Task: estimate the LDA result for Heusler FeCo2Ge (-1% (110) biaxial strain) (remark: doubtful: the average over energy may be far from the value at the Fermi level itself, and can even change the other way).
Answer: DOS within ~0.2 eV of E_F 1.453 states/eV per atom

Task: estimate the HSE06 result for Ge3PbC4 in #6 (remark: doubtful: it includes the strain energy of another functional's geometry).
Answer: formation energy from the elements 0.99 eV atom⁻¹